Simulation summary

Compound & Symmetry & Case & Functional & Result \\
\hline
CaSiTe$_3$ & #160 & two-dimensional crystal, thickness of 2 layers & r²SCAN+rVV10 & electronic DOS in a window of about ±0.2 eV centered on the Fermi energy 0.646 states/eV per atom \\
NaLiTaNbO6 & R3 & neutral Nb vacancy, 40-atom cell, from the pure elements & SevenNet-l3i5+D3(BJ) (machine-learned potential) & E$_f$ 16.53 eV \\